Pd2AlPb3 [Fmm2] by optB88-vdW (remark: doubtful: it includes the strain energy of another functional's geometry) -> ΔE$_f$ -0.2 eV per atom
Rb$_4$TiVF$_{10}$ [C2/m] by DFT (r2SCAN) (remark: doubtful: it includes the strain energy of another functional's geometry) -> ΔE$_f$ -3.3 eV per atom
Ti$_2$SbBi [R$\bar{3}$m] by SOGGA -> ΔE$_f$ -0.2 eV per atom
Pb$_3$Sn$_2$ZnTe$_6$ [C2/m] by MACE-MPA-0 (machine-learned potential) -> ΔE$_f$ -0.3 eV per atom